{"formula": "Nb3B2", "sg": "P4/mbm", "xc": "r2SCAN meta-GGA", "plasma frequency ωp [eV]": 4.62, "rms Fermi velocity ⟨v_F²⟩^(1/2) [×10⁵ m/s]": 6.16, "resistivity–mean free path product (ρλ) [×10⁻¹⁶ Ω m²]": 14.8, "lowest Drude plasma frequency [eV]": 4.21, "maximum plasma frequency [eV]": 5.36, "resistivity scaling figure of merit ρλ for the best axis [×10⁻¹⁶ Ω m²]": 11.3}